DFT results

Fe7Co5Pd2 (space group P4/mmm), Ir substituting for Co (13-fold site), 10% Ir | PBEsol | density of states within about 0.4 eV of the Fermi level 0.879 states/eV per atom | spin polarisation near the Fermi level -52.62 % | net spin moment of the cell 56.51 μB | largest spin moment on one atom 2.933 μB
Co3NiB4 (space group #8) | optPBE-vdW | density of states within about 0.4 eV of the Fermi level 0.465 states/eV per atom | energy of mixing from CoB and NiB in the Cmcm structure -3.785 meV/atom
Sc2Pt9Ni (space group #123), substitutional Au impurity at the Pt site (Au_Pt) (site 1 of 4), 1 in 18 | HLE17 | density of states within about 0.4 eV of the Fermi level 0.800 states/eV per atom | spin polarisation near the Fermi level -16.46 %
Au6AgSn (space group #187), neutral antisite Ag on the Au sublattice (Ag_Au) (site 2 of 2), 24-atom cell | HSE06 (remark: doubtful) | density of states within about 0.4 eV of the Fermi level 0.229 states/eV per atom
Nb2Mo6C3N5 (space group #156) | PBEsol | density of states within about 0.4 eV of the Fermi level 0.325 states/eV per atom
MgYCu2 (space group #225), substitutional La impurity at the Y site (La_Y), 1 in 8 | BEEF-vdW | density of states within about 0.4 eV of the Fermi level 0.665 states/eV per atom
Au7AgIn6Sn2 (space group #25) | HSE06 | density of states within about 0.4 eV of the Fermi level 0.276 states/eV per atom
Y6Co2Zn (space group #71) | HSE06 | density of states within about 0.4 eV of the Fermi level 0.755 states/eV per atom